Computed values

Formula; Space group; System; Functional; Lowest zone-centre optic mode frequency (negative when imaginary) [cm-1]
HfZrS3Te; P3m1; +1.5% biaxial strain in the (0001) plane, other dimensions held; r²SCAN+D3(BJ); 23.27